| Compound | Space group | Theory | Share of the lattice thermal conductivity that is tunnelling between modes in r2SCAN+U with dispersion forces at 300 K [%] | Lattice thermal conductivity along the least conductive direction at room temperature (dispersion-corrected r2SCAN+U) [W/m·K] | Lattice thermal conductivity anisotropy ratio κ_max/κ_min at room temperature (dispersion-corrected r2SCAN+U) | Frequency-normalised mean phonon broadening at room temperature in r2SCAN+U with van der Waals interactions [%] | Directionally averaged lattice thermal conductivity κ_lat at room temperature from r2SCAN+U with van der Waals corrections [W/m·K] |
|---|---|---|---|---|---|---|---|
| NbVO₅ | P4/n | Boltzmann equation in r2SCAN+U+rVV10 | 6.91 | 3.98 | 1.6 | 2.2 | 5.57 |